First-principles data

Formula; Symmetry; Method; Result
Sr2OTe; P4/nmm; r²SCAN+rVV10 shifted to the HSE06 gap; "n(E ⊥ c) at 589 nm 2.33; nc(589 nm) 2.23"
C8H4F3N; P21/c; r²SCAN+rVV10 shifted to the HSE06 gap; "589 nm index of refraction with vibration direction approximately normal to (100) 1.54; nb(589 nm) 1.81; refractive index at 589 nm at 7° to the c axis 1.92"
Fr2S2; Immm; r²SCAN+rVV10 shifted to the HSE06 gap; "na(589 nm) 1.84; nb(589 nm) 2.03; nc(589 nm) 1.85"
CsKNaSb; P-3m1; r²SCAN+rVV10 shifted to the HSE06 gap; "n(E ⊥ c) at 589 nm 3.15; nc(589 nm) 3.14"